With r2SCAN meta-GGA, we obtain for BiSb3Se3Te3 [Cm, no. 8] (remark: doubtful: it includes the strain energy of another functional's geometry) an energy of formation of -0.20 eV/atom.

Calculations on the (11-20) Cr2SbTe surface [P-6m2, no. 187] (4.0 Å slab) with DFT (PBEsol) yield a density of states within about 0.2 eV of the Fermi level of 0.608 states/eV per atom, a spin polarisation near the Fermi level of 16.01 % and a largest spin moment on one atom of 3.148 μB.

In the lab, SnS (Pnma) shows an ionisation energy of 4.71 eV (single crystal, 300 K, XPS). With MS2, we obtain for the (1 1 0) alpha-SnS surface (9.5 Å slab) an ionization energy of 5.13 eV.

Calculations on the V_Ca^0 defect (6-fold site) in Ca3BAsO3 [P6_3/mmc, no. 194] (48-atom supercell) with r²SCAN+D3(BJ) (remark: doubtful: the moment doesn't fit the electron count, so bands are partly filled on this k-mesh) yield a net spin moment of the cell of 1.154 μB and a largest spin moment on one atom of 0.153 μB.